{"formula": "boundary diffusion of interstitial O along the [001]-axis Σ5 (310) symmetric tilt grain boundary in CsCl-type RhAl", "xc": "PBEsol", "remark": "not checked against measurements", "Em along [001] [eV]": 0.89, "Em along [1-30] [eV]": 3.06, "minimum migration barrier over directions, relative to the bulk value [eV]": 0.63, "migration barrier in the easiest direction minus the bulk's, plus the segregation energy [eV]": -2.11}
{"formula": "TaB₂", "sg": "No. 191", "case": "Ru diffusion via vacancies, Ta-site substitutional–vacancy pair, vacancy also on the Ta site", "xc": "PBEsol on r²SCAN geometries", "remark": "not checked against measurements; activation energies built on it missed their lab check", "activation energy for migration within the (001) plane [eV]": 5.02, "upper bound on the migration barrier for three-dimensional diffusion [eV]": 8.04, "maximum saddle-point energy of the dopant-moving jumps, with the lowest dopant–vacancy pair as zero [eV]": 2.74}
{"formula": "Ti₂N", "sg": "No. 136", "case": "Zn diffusion via vacancies, Ti-site substitutional–vacancy pair, vacancy also on the Ti site", "xc": "optB86b-vdW on r²SCAN geometries", "remark": "not checked against measurements; activation energies built on it missed their lab check", "Em along [001] [eV]": 2.11, "upper bound on the migration barrier for three-dimensional diffusion [eV]": 2.13}
{"formula": "NiSi₂", "sg": "No. 225", "case": "Al diffusion via vacancies, Si-site substitutional–vacancy pair, vacancy also on the Si site", "xc": "optB86b-vdW on r²SCAN geometries", "remark": "not checked against measurements; an upper bound; activation energies built on it missed their lab check", "migration barrier in all three dimensions [eV]": 1.21, "maximum saddle-point energy of the dopant-moving jumps, with the lowest dopant–vacancy pair as zero [eV]": 1.03}
{"formula": "MoSi2", "sg": "I4/mmm", "case": "Bi migration by the vacancy mechanism, on Si's site, paired with a vacancy of Si", "xc": "PBEsol on r²SCAN geometries", "remark": "not checked against measurements; activation energies built on it missed their lab check", "activation energy for migration within the (001) plane [eV]": 1.06, "upper bound on the migration barrier for three-dimensional diffusion [eV]": 1.98, "maximum saddle-point energy of the dopant-moving jumps, with the lowest dopant–vacancy pair as zero [eV]": 0.44}
{"formula": "Nb2N", "sg": "P-31m", "case": "Ta migration by the interstitial mechanism", "xc": "r2SCAN", "remark": "not checked against measurements; a lower, disordered structure isn't counted; a lower path may be missing", "activation energy for migration within the (001) plane [eV]": 0.73, "highest saddle-point energy along the Ta diffusion path relative to bulk Ta [eV]": 8.58, "interstitial migration energy Em along a path that never takes a substitutional site [eV]": 0.40}
{"formula": "RhSi", "sg": "No. 62", "case": "Sn diffusion via vacancies, Si sublattice, paired with V_Si, lattice parameters b < a < c", "xc": "optB86b-vdW on r²SCAN geometries", "remark": "not checked against measurements; activation energies built on it missed their lab check", "Em along [010] [eV]": 1.38, "upper bound on the migration barrier for three-dimensional diffusion [eV]": 2.57, "maximum saddle-point energy of the dopant-moving jumps, with the lowest dopant–vacancy pair as zero [eV]": 1.36}
{"formula": "Ni3Si", "sg": "Pm-3m", "case": "Zr migration by the vacancy mechanism, on Ni's site, paired with a vacancy of Ni", "xc": "PBEsol on r²SCAN geometries", "remark": "not checked against measurements; activation energies built on it missed their lab check", "migration barrier in all three dimensions [eV]": 1.37, "maximum saddle-point energy of the dopant-moving jumps, with the lowest dopant–vacancy pair as zero [eV]": 1.37}
{"formula": "diffusion of the pair of substitutional S and a vacancy on Si sites along the coincidence interface of tetragonal MoSi2(110) with N-terminated TiN(111)", "case": "coincidence-site match of 4:9 surface cells, θ = 0.1°, TiN strain 0.9%, 0.6%", "xc": "r2SCAN", "remark": "this method missed its lab check; an idealized interface", "Em along [-111] [eV]": 1.90, "Em in the plane, perpendicular to [-111] [eV]": 1.90, "minimum migration barrier over directions, relative to the bulk value [eV]": 0.75, "migration barrier in the easiest direction minus the bulk's, plus the segregation energy [eV]": -0.71}
{"formula": "IrO₂", "sg": "No. 136", "case": "migration of the vanadium interstitial", "xc": "optB86b-vdW on r²SCAN geometries", "remark": "not checked against measurements", "Em along [001] [eV]": 0.18, "migration barrier in all three dimensions [eV]": 1.48, "highest saddle-point energy along the V diffusion path relative to bulk V [eV]": 0.10}
{"formula": "ZrSi₂", "sg": "No. 63", "case": "Cr diffusion via vacancies, replacing Zr, paired with a vacancy on the Zr sublattice, axis lengths c < a < b", "xc": "optB86b-vdW on r²SCAN geometries", "remark": "not checked against measurements; an upper bound; activation energies built on it missed their lab check", "Em along [100] [eV]": 4.05, "upper bound on the migration barrier within the (010) plane [eV]": 4.23, "upper bound on the migration barrier for three-dimensional diffusion [eV]": 5.47, "maximum saddle-point energy of the dopant-moving jumps, with the lowest dopant–vacancy pair as zero [eV]": 3.02}
{"formula": "wurtzite ZnO", "sg": "P63mc", "case": "S migration by the vacancy mechanism, path: the lowest for long-range travel within one plane, on O's site, paired with a vacancy of O, charge +2", "xc": "r2SCAN", "remark": "not checked against measurements", "migration barrier [eV]": 1.49}
{"formula": "MoP", "sg": "No. 187", "case": "Zn diffusion via vacancies, Mo-site substitutional–vacancy pair, vacancy also on the Mo site", "xc": "optB86b-vdW on r²SCAN geometries", "remark": "not checked against measurements; a structure wasn't relaxed in its final electronic state; a saddle isn't fully relaxed; activation energies built on it missed their lab check", "activation energy for migration within the (001) plane [eV]": 3.81, "upper bound on the migration barrier for three-dimensional diffusion [eV]": 5.48, "maximum saddle-point energy of the dopant-moving jumps, with the lowest dopant–vacancy pair as zero [eV]": 3.81}
{"formula": "VN", "sg": "No. 187", "case": "Ta diffusion via vacancies, V-site substitutional–vacancy pair, vacancy also on the V site", "xc": "optB86b-vdW on r²SCAN geometries", "remark": "not checked against measurements; activation energies built on it missed their lab check", "activation energy for migration within the (001) plane [eV]": 3.15, "upper bound on the migration barrier for three-dimensional diffusion [eV]": 3.74, "maximum saddle-point energy of the dopant-moving jumps, with the lowest dopant–vacancy pair as zero [eV]": 3.15}
{"formula": "diffusion of the pair of substitutional S and a vacancy on Sc sites along the Σ5 (210)[001] symmetric tilt grain boundary in L12 Al3Sc", "xc": "RPBE", "remark": "not checked against measurements; a path might leave an antisite behind; may depend on the cell's width; a lower path may exist", "Em along [001] [eV]": 1.54, "minimum migration barrier over directions, relative to the bulk value [eV]": -1.16, "migration barrier in the easiest direction minus the bulk's, plus the segregation energy [eV]": -2.31}
{"formula": "diffusion of the Ni vacancy in bulk Pnma NiSi", "xc": "RPBE+D4", "remark": "the same calculation in r2SCAN missed its lab check", "migration energy [eV]": 1.91}
{"formula": "NiAl", "sg": "No. 221", "case": "La diffusion via vacancies, Al-site substitutional–vacancy pair, vacancy also on the Al site", "xc": "PBEsol on r²SCAN geometries", "remark": "not checked against measurements; activation energies built on it missed their lab check", "migration barrier in all three dimensions [eV]": 2.95, "maximum saddle-point energy of the dopant-moving jumps, with the lowest dopant–vacancy pair as zero [eV]": 2.95}
{"formula": "diffusion of the pair of substitutional Al and a vacancy on Ta sites in bulk WC-type TaN", "xc": "RPBE", "remark": "not checked against measurements; not relaxed in its magnetic state", "migration energy [eV]": 3.16}
{"formula": "Nb₄N₃", "sg": "No. 139", "case": "Ir diffusion via vacancies, Nb-site substitutional–vacancy pair, vacancy also on the Nb site", "xc": "RPBE on r²SCAN geometries", "remark": "not checked against measurements; activation energies built on it missed their lab check", "activation energy for migration within the (001) plane [eV]": 3.62, "upper bound on the migration barrier for three-dimensional diffusion [eV]": 3.75, "maximum saddle-point energy of the dopant-moving jumps, with the lowest dopant–vacancy pair as zero [eV]": 2.04}
{"formula": "HfN", "sg": "No. 225", "case": "Ir diffusion via vacancies, N-site substitutional–vacancy pair, vacancy also on the N site", "xc": "r2SCAN", "remark": "not checked against measurements; activation energies built on it missed their lab check", "migration barrier in all three dimensions [eV]": 3.23, "maximum saddle-point energy of the dopant-moving jumps, with the lowest dopant–vacancy pair as zero [eV]": 2.84}
{"formula": "RuSi", "sg": "No. 221", "case": "migration of the vanadium interstitial", "xc": "PBEsol on r²SCAN geometries", "remark": "not checked against measurements; a lower path may be missing", "migration barrier in all three dimensions [eV]": 0.19, "highest saddle-point energy along the V diffusion path relative to bulk V [eV]": 7.08, "interstitial migration energy Em along a path that never takes a substitutional site [eV]": 0.16}
{"formula": "HfC", "sg": "Fm-3m", "case": "Ru migration by the interstitial mechanism", "xc": "HSE06 on r²SCAN geometries", "remark": "not checked against measurements; a hybrid on so coarse a k-mesh is unreliable in a metal", "migration barrier in all three dimensions [eV]": 1.13}
{"formula": "NbSi₂", "sg": "No. 180", "case": "Pd diffusion via vacancies, Nb-site substitutional–vacancy pair, vacancy also on the Nb site", "xc": "RPBE on r²SCAN geometries", "remark": "not checked against measurements; an upper bound; activation energies built on it missed their lab check", "Em along [001] [eV]": 4.55, "upper bound on the migration barrier for three-dimensional diffusion [eV]": 4.73, "maximum saddle-point energy of the dopant-moving jumps, with the lowest dopant–vacancy pair as zero [eV]": 3.51}
{"formula": "NbN", "sg": "No. 187", "case": "Sc diffusion via vacancies, Nb-site substitutional–vacancy pair, vacancy also on the Nb site", "xc": "RPBE on r²SCAN geometries", "remark": "not checked against measurements; activation energies built on it missed their lab check", "activation energy for migration within the (001) plane [eV]": 2.95, "upper bound on the migration barrier for three-dimensional diffusion [eV]": 3.30, "maximum saddle-point energy of the dopant-moving jumps, with the lowest dopant–vacancy pair as zero [eV]": 1.71}